Crystal, Symmetry, System, Theory, Result
CaY3CuAu3Si4, C2/m, "neutral Cu vacancy, Cu-rich", r²SCAN, ΔEf 1.64 eV
cubic Al₂Sr₃Ge₃O₁₂, "Ia-3d, cubic", Mg interstitial defect, "r²SCAN, against HSE06's band edges", EC − ED 1.81 eV; deepest defect level measured from the nearest band edge 1.81 eV
Na3ScGe2Se6, P-31c, -, r²SCAN+rVV10, mass density 4.10 g cm⁻³; energy above the lowest-energy combination of other phases -2 meV atom⁻¹; cohesive energy of the solid 3.78 eV per atom
monoclinic RuBiS, "P2₁/c, monoclinic", (21-1) facet, r²SCAN, surface formation energy 1.05 J m⁻²
monoclinic Zr₂Sc₅B₁₃, "Pm, monoclinic", -, r²SCAN, mass density 4.25 g cm⁻³; energy above the lowest-energy combination of other phases 120 meV atom⁻¹; cohesive energy of the solid 6.41 eV per atom; DOS at EF 0.35 per eV per atom
rhombohedral OsHfBi₁₂Y₂O₂₄, "R-3, rhombohedral", -, r²SCAN, ΔHf -1.68 eV per atom
tetragonal AlGaAgLiS₄, "I-4, tetragonal", P at the S position, "the study of a defect (r²SCAN, along one configuration coordinate)", RT width of the acceptor PL band 0.34 eV; Huang-Rhys factor of the defect 8.6
orthorhombic Sn₂InZr₂Y₃, "Cmcm, orthorhombic", -, r²SCAN, shear modulus μ 51 GPa; elastic modulus 125 GPa